Simulation summary

According to HSE06 ΔSCF on r2SCAN geometries, an As_B center in cubic boron arsenide [#216] (charge 0, atom: As with 3 B at 2.05 Å and 1 As at 2.40 Å, bonded to the defect's own As) (remark: such values missed their lab check; less sure, as charge may have moved towards the hole) has an As 3d core-level shift relative to the perfect crystal of -0.04 eV.

At the r2SCAN ΔSCF on HSE06 geometries level, an As atom (bonded to 1 Ga at 2.46 Å, 1 Al at 2.51 Å and 1 In at 2.69 Å; 0.0 Å from the defect's centre; 0.8 Å into the In0.5Ga0.5As from the interface) at an As dangling bond (backed by one Al, one Ga and one In) (charge -1; 0.8 Å into the In0.5Ga0.5As from the interface) in a stack of Al2O3/In0.5Ga0.5As(001) stack (As-terminated substrate) (remark: atoms' shifts narrowly missed their lab check; one small model of the interface; the alloy is an ordered stand-in) shows an As 3d XPS chemical shift relative to the average binding energy inside defect-free In0.5Ga0.5As of -0.56 eV.

At the PBEsol ΔSCF on r2SCAN geometries level, H_i-As_Ga in gallium arsenide (charge -1, atom: As with 1 H at 1.57 Å and 4 As at 2.57 to 2.96 Å, part of the defect) (remark: such values missed their lab check; one k-point can split like atoms by about 0.3 eV; less sure, as charge may have moved towards the hole) shows an As 3d core-level shift relative to the perfect crystal of 0.05 eV.

According to HSE06 ΔSCF on r2SCAN geometries, As on Si's site next to interstitial F in diamond cubic Si [Fd-3m] (charge 0, atom: As with 4 Si at 2.41 to 2.63 Å, part of the defect) (remark: such values missed their lab check; one k-point can split like atoms by about 0.3 eV) has an As 3d XPS chemical shift vs. As on the Si site (q = +1) of -0.74 eV.

According to HSE06 ΔSCF on r2SCAN geometries, V_Ga-V_As in CuAu-I ordered InGaAs2 [#115] (In and Ga in alternate (001) planes (the real alloy is mostly random), charge 0, atom: As with 1 Ga at 2.43 Å and 2 In at 2.58 to 2.59 Å, 2.2 Å from the defect) (remark: such values missed their lab check; one k-point can split like atoms by about 0.3 eV) has an As 3d core-level shift relative to the perfect crystal of -0.69 eV.